Simulation summary

compound & system & functional & remark & result \\
\hline
dried a-SiO2 with strained, exposed Si sites and 1.4 free OH/nm² & GeCl4 adsorbed, slab cell with a surface area of 1.45 nm² & transition-state theory on HSE06-D3(BJ)//r2SCAN+rVV10 & not checked against measurements; one patch of a glass that a learned potential made; the slab has a lower form & activation energy for molecular desorption from the Arrhenius equation at 250 °C 0.60 eV; log10 of the rate constant for non-dissociative desorption in s⁻¹ at 150 °C 8.8; log10 of the rate constant for non-dissociative desorption in s⁻¹ at 250 °C 10.2; log10 of the rate constant for non-dissociative desorption in s⁻¹ at 350 °C 11.1; log10 of the rate constant for non-dissociative desorption in s⁻¹ at 450 °C 11.7 \\
clean Ru(0001) & HfCl4 adsorbed on a full inhibitor layer of trimethylamine (bound by NMe3 → C3H8N* + ½ H2; 3.2 per nm²), less one molecule per cell,, slab cell with a surface area of 1.57 nm² & transition-state theory on rev-vdW-DF2//r2SCAN+rVV10 & not checked against measurements; with estimated vibrations & activation energy for molecular desorption from the Arrhenius equation at 250 °C 1.91 eV; log10 of the rate constant for non-dissociative desorption in s⁻¹ at 150 °C -5.2; log10 of the rate constant for non-dissociative desorption in s⁻¹ at 250 °C -0.8; log10 of the rate constant for non-dissociative desorption in s⁻¹ at 350 °C 2.1 \\
amorphous Si3N4 with 4.3 NH2 and 4.3 NH per nm² & bis(ethylcyclopentadienyl)ruthenium adsorbed on a full inhibitor layer of benzoic acid (bound by PhCOOH + NH2* → C7H5O2* + NH3; 4.3 per nm²), 1.16 nm² cell & transition-state theory on optB88-vdW//r2SCAN+rVV10 & not checked against measurements; one patch of a glass that a learned potential made; the slab has a lower form; with estimated vibrations & activation energy for molecular desorption from the Arrhenius equation at 250 °C 0.81 eV; log10 of the rate constant for non-dissociative desorption in s⁻¹ at 150 °C 8.6; log10 of the rate constant for non-dissociative desorption in s⁻¹ at 250 °C 10.4; log10 of the rate constant for non-dissociative desorption in s⁻¹ at 350 °C 11.7 \\
clean W(110) & isopropoxodimethylaluminium adsorbed on a full inhibitor layer of acetylacetone (enol) (bound by Hacac → C5H7O2* + ½ H2; 2.7 per nm²), slab cell with a surface area of 1.48 nm² & transition-state theory on r2SCAN+rVV10 & not checked against measurements; with estimated vibrations & activation energy for molecular desorption from the Arrhenius equation at 250 °C 0.48 eV; log₁₀ of the Arrhenius prefactor for desorption of the intact molecule, in s⁻¹, at 250 °C 17.6; log10 of the rate constant for non-dissociative desorption in s⁻¹ at 150 °C 11.8; log10 of the rate constant for non-dissociative desorption in s⁻¹ at 250 °C 12.9 \\
amorphous Al2O3 with 7.2 OH per nm² & tricarbonyl(trimethylenemethane)ruthenium adsorbed on a full inhibitor layer of ethanol (bound by EtOH + OH* → C2H5O* + H2O; 5.4 per nm²), less one molecule per cell,, 1.11 nm² cell & transition-state theory on rev-vdW-DF2//r2SCAN+rVV10 & not checked against measurements; one patch of a glass that a learned potential made; the slab has a lower form; with estimated vibrations & activation energy for molecular desorption from the Arrhenius equation at 250 °C 0.68 eV; log10 of the rate constant for non-dissociative desorption in s⁻¹ at 150 °C 10.6; log10 of the rate constant for non-dissociative desorption in s⁻¹ at 250 °C 12.2 \\
amorphous HfO2 with 6.7 OH per nm² & (cyclopentadienyl)trimethoxohafnium adsorbed, 1.19 nm² cell & transition-state theory on r2SCAN+rVV10 & not checked against measurements; one patch of a glass that a learned potential made & activation energy for molecular desorption from the Arrhenius equation at 250 °C 2.78 eV; log₁₀ of the Arrhenius prefactor for desorption of the intact molecule, in s⁻¹, at 250 °C 24.8; log10 of the rate constant for non-dissociative desorption in s⁻¹ at 150 °C -8.3; log10 of the rate constant for non-dissociative desorption in s⁻¹ at 250 °C -2.0; log10 of the rate constant for non-dissociative desorption in s⁻¹ at 350 °C 2.3; log10 of the rate constant for non-dissociative desorption in s⁻¹ at 450 °C 5.4 \\
clean TiN(100) & MoOCl4 adsorbed on a full inhibitor layer of acetylacetone (enol) (bound by Hacac → C5H7O2* + ½ H2; 3.4 per nm²), slab cell with a surface area of 1.78 nm² & transition-state theory on optB88-vdW//r2SCAN+rVV10 & not checked against measurements; each molecule is taken to wait as the bound ion; its electronic state is in doubt; the adsorbed precursor is ionized, so this holds only at about one per cell; with estimated vibrations & activation energy for molecular desorption from the Arrhenius equation at 400 °C 2.34 eV; log10 of the rate constant for non-dissociative desorption in s⁻¹ at 250 °C -6.0; log10 of the rate constant for non-dissociative desorption in s⁻¹ at 400 °C -0.9; log10 of the rate constant for non-dissociative desorption in s⁻¹ at 550 °C 2.3 \\